DFT results

r2SCAN+rVV10 gives a surface Ru atom (bonded to 9 Ru, and to O of the adsorbate; 1.1 Å below the adsorbate-free surface's top heavy atom; one of 2 alike) beside adsorbed atomic O on Ru(0001), with a quarter layer of O in hcp hollows (2×2) (coverage 0.99 per nm²) (remark: a bond of the surface opens) a smallest bond length d(Ru–Ru) of 2.53 Å, a max. Ru-Ru bond distance of 2.85 Å and a substrate–adsorbate bond distance d(Ru–O) of 1.99 Å.